DFT results

We ran LAK on r2SCAN geometries on an O atom (bonded to 2 Ga and 2 Zn; 3.66 Å from the defect) at interstitial H (charge +1; as a hydroxyl; nearest metals In at 2.4 Å, In at 2.6 Å, Ga at 2.6 Å, Ga at 2.6 Å and Zn at 2.7 Å) in amorphous phase of In-Ga-Zn-O with 3:2:1 cation stoichiometry (remark: such values missed their lab check; a learned potential made the glass) and found that its C_Q(¹⁷O) is -2.88 MHz.
When an F atom (in F5Mo; bonded to Mo, and to Ni of the surface) of reacted MoF6 (split into F4Mo (on Ni and Si) and 2 × F (on Si)) on bare Pnma-NiSi(010) (shortest cell edge along b) (coverage 0.89 per nm²) is calculated with r2SCAN ΔSCF on r2SCAN+rVV10 geometries (remark: not checked against measurements; the thin slab distorts; the surface is metastable, as it has a lower form; other products may be lower), the BE(F 1s) + Φ(adsorbate-free surface) − BE(F 1s, F bonded to Mo in MoF6 gas) is -4.48 eV, the initial-state term of ΔE_B(F 1s) relative to F attached to Mo in MoF6 gas, after adding the work function Φ of the adsorbate-free surface is -1.48 eV and the final-state effect on the F 1s core-electron binding energy shift from F bonded to Mo in gaseous MoF6, with energy scales aligned by adding the adsorbate-free surface's work function is -3.00 eV.
We ran CCSD(T)//ωB97X-D3(BJ) on gaseous B(NH2)3 (name: triaminoborane) (remark: not checked against measurements) and found that its adiabatic IP is 9.08 eV.
We ran ωB97M-V//ωB97X-D3(BJ) on gaseous Hf(NH3) (name: amminehafnium) (remark: the singlet is spin-contaminated, so the true gap is probably about twice this) and found that its triplet-to-singlet electronic energy change is 0.28 eV.
We ran HISS on V_O near an interface of HfO2/SiO2/Si(110) (0.9 Å into the amorphous HfO2 from interface 2, the first interface of SiO2 with HfO2, at a site bonded to 3 Hf) (remark: one site in one model; a lower structure may be missing; the same calculation in HSE06 missed its lab check) and found that its effective electron correlation energy, U_eff, of the defect in charge state +1 is -0.20 eV.
When the gas-phase reaction Rh(iPr-amd)(C2H4)2 → Rh(C2H4)2 + iPr-amd (iPr-amd: N,N'-diisopropylacetamidinato) is calculated with ωB97M-V//PBE0-D3(BJ) (remark: not checked against measurements; unsure, as CCSD(T) disagrees), the bond dissociation enthalpy (BDE) at 298 K is 303.9 kJ mol⁻¹, the Gibbs free energy of reaction at 298 K and 1 bar is 238 kJ mol⁻¹, the Gibbs free energy of reaction at 500 K and 1 bar is 193 kJ mol⁻¹ and the Gibbs free energy of reaction at 700 K and 1 bar is 149 kJ mol⁻¹.
When the etch step (*O)3Si(OH) + HF(g) + H2O(g) → (*O)2SiF(OH) + *OH + H2O(g) (HF breaking the Si-O back bond, with H2O as the proton's relay) on OH-terminated a-SiO2, 4.1 OH/nm² (at a site where one Si atom starts bonded to O at 1.59, O at 1.61, O at 1.64, O at 1.65 Å, 1.45 nm² cell) is calculated with RPBE//r2SCAN+rVV10 (remark: not checked against measurements; a better way to the gas may need less; one patch of a glass that a learned potential made; one site of one small amorphous model; the surface is metastable, as it has a lower form), the E_des of the gaseous product is 0.33 eV.
When the reaction SiHCl3(g) + H* → SiHCl2* + HCl(g) (exchange with a surface group; the two bonds swap partners) at a surface Ge atom next to Ge on hydrogen-terminated Si(001)-2×1 surface (2.36 nm² cell) is calculated with ωB97M-V//r2SCAN+rVV10 (remark: not checked against measurements), the E_ads of the unreacted molecule (negative = bound) is -0.39 eV, the E_rxn (separated products vs. separated reactants) is 0.41 eV, the reaction energy from separated reactants to adsorbed products, before desorption is 0.21 eV and the product desorption energy is 0.19 eV.
We ran RPBE//rev-vdW-DF2 on CH3C(CH3)O on the silicon-terminated (021) surface of C49-phase TiSi2 (lattice parameters a < c < b) (remark: the same calculation in rev-vdW-DF2 missed its lab check; the surface itself rearranges) and found that its ΔE_ads (negative for stable adsorption) is -0.41 eV and its formation energy referenced to gas-phase CH4, H2O and H2 is 2.77 eV.
We ran PBEsol on rescaled r2SCAN geometries on a free-standing 0.81 nm thick (111) film of RhSi in P213 (12 atomic layers, unlike faces with the top one Rh-terminated and cut 0.81 Å above the next Si layer, 300 K, current along [1-21]) (remark: not checked against measurements; very sensitive to the Fermi level) and found that its ballistic Landauer conductance per width is 2.71 G₀/nm, its ballistic conductance per unit cross-sectional area is 0.260 ×10¹⁵ S/m², its Sharvin conductance per unit area relative to the bulk value is 2.56 and its conductivity relative to bulk at the same constant relaxation time is 1.33.
We ran LAK on r2SCAN geometries on a Ga atom (bonded to 4 O; 3.59 Å from the defect) at an O vacancy (charge 0; the missing O was bonded to 3 Ga; nearest metals Ga at 1.4 Å, Ga at 1.5 Å, Ga at 2.3 Å, Ga at 3.2 Å and Ga at 3.6 Å) in amorphous Ga2O3 (remark: such values missed their lab check; a learned potential made the glass) and found that its gallium-71 quadrupolar coupling C_Q is -13.2 MHz.
We ran r2SCAN on the Al_{Si}–Si_{N} center in beta-silicon nitride (charge +2, C1 symmetry) and found that its interatomic distance d_Al–N from the defect Al, averaged over 2 adjacent N atoms is 1.804 Å and its net spin magnetic moment is 0 μB.